Simulation summary

crystal & space group & case & method & result \\
\hline
CrSi & P2$_{1}$3 & - & MS2 & electronic density of states near the Fermi level (within about 0.2 eV) 0.910 states/eV per atom \\
Pt$_{4}$Rh$_{3}$ & Immm & - & optB88-vdW & electronic density of states near the Fermi level (within about 0.2 eV) 1.824 states/eV per atom \\
AlB2-type NbB$_{2}$ & P6/mmm & +3% [11$\bar{2}$0]/[0001] shear strain & DFT (PBEsol) & electronic density of states near the Fermi level (within about 0.2 eV) 0.338 states/eV per atom; Fermi-surface average of v$_{F}$ 8.230 10⁵ m/s; E$_{strained}$ − E$_{unstrained}$ 6.209 meV per atom; shear stress component 7.260 GPa \\
CuNpSbO & P4/nmm & +5.4% [110]/[001] shear strain & r2SCAN+SOC & electronic density of states near the Fermi level (within about 0.2 eV) 0.794 states/eV per atom; maximum site-projected spin moment 3.302 μ_B; largest magnitude of the atomic orbital moment μ$_{L}$ 1.544 μ_B \\
Cd$_{4}$Al$_{2}$Sr$_{3}$ & C2/m & - & r2SCAN meta-GGA & electronic density of states near the Fermi level (within about 0.2 eV) 0.467 states/eV per atom; G$_{VRH}$ 23.10 GPa; Hill Young's modulus E$_{H}$ 57.36 GPa; ν$_{H}$ 0.242; polycrystalline longitudinal sound velocity 3.680 km s⁻¹; polycrystalline shear wave velocity 2.148 km s⁻¹ \\
CoRhV$_{2}$ & P4/mmm & at the lattice parameters of V$_{2}$RhPt & SCAN & electronic density of states near the Fermi level (within about 0.2 eV) 1.236 states/eV per atom; Fermi-surface average of v$_{F}$ 3.265 10⁵ m/s \\
TiMo$_{2}$Si$_{2}$C$_{5}$ & P3m1 & - & rSCAN & electronic density of states near the Fermi level (within about 0.2 eV) 0.524 states/eV per atom \\
Ga$_{5}$Ir$_{2}$Ba & Immm & +3% [001]/[100] shear strain & vdW-DF-C09 & electronic density of states near the Fermi level (within about 0.2 eV) 0.418 states/eV per atom \\
Pt$_{4}$MoTi & Pmmm & - & DFT (PBEsol) & electronic density of states near the Fermi level (within about 0.2 eV) 0.603 states/eV per atom \\
Ge$_{4}$SiC$_{3}$ & R3m & - & DFT (PBEsol) & electronic density of states near the Fermi level (within about 0.2 eV) 0.287 states/eV per atom \\
CoAsS & Pmn2$_{1}$ & - & DFT (PBEsol) & electronic density of states near the Fermi level (within about 0.2 eV) 0.096 states/eV per atom \\
Ti$_{4}$O$_{5}$ & I4/m & +3% uniaxial strain parallel to [001] & AM05 & electronic density of states near the Fermi level (within about 0.2 eV) 0.406 states/eV per atom \\